{"formula": "2H-aluminium nitride", "case": "defect pair of an Al vacancy defect and Ge incorporated on the Al sublattice (Vac_Al–Ge_Al), charge 0, spin 1, about C1 symmetry, nucleus: Al with 4 N at 1.87 to 1.90 Å, 3.17 Å from the atom with the most spin", "xc": "r²SCAN on HSE06 geometries", "e²qQ/h of ²⁷Al [MHz]": 3.85, "site spin magnetisation (Voronoi-cell integration) [electrons]": -0.002}
{"formula": "ZnSe", "sg": "F-43m", "case": "in shear on (111) along [11-2], other stresses relaxed", "xc": "RPBE", "remark": "the same calculation in r2SCAN missed its lab check; another distortion may set in much earlier", "ideal shear strength (ISS) taken as the first peak in true stress [GPa]": 4.50}